Computed values

LAK with a full core hole on r²SCAN geometries run on a-InGaZnO4 (low density, 5.53 g/cc), O atom (neighbours Ga at 1.82 Å (which has 4 O), Zn at 1.99 Å (4 O), In at 2.10 Å (5 O)), defect-free, melt-quenched sample 2, broadened by 1 eV, energy scale aligned to the experimental peak of ZnO (remark: such values missed their lab check; a learned potential made the glass) finished: oxygen K-edge photoabsorption onset (defined by σ reaching 0.25 Mb) = 531.53 eV, centre of gravity of the oxygen K-edge X-ray absorption spectrum over 528–548 eV = 538.54 eV, O K-edge XAS peak position (1st of 4 peaks) = 533.9 eV, O K-edge NEXAFS peak energy (2nd peak out of 4) = 535.8 eV, E_peak (O K-edge absorption, peak 3 of 4) = 539.3 eV, X-ray absorption peak energy Ep (O K edge, 4th of 4 peaks) = 545.7 eV